First-principles data

At the WC level, β-PtO2 [Pnnm] (-4.5% uniaxial strain along [001]) shows a volume of 10.5 A^3/atom.

According to r2SCAN+D4, InGaZnO4 [R3m] (-2% uniaxial strain along [0001]) has a volume of 11.5 A^3/atom.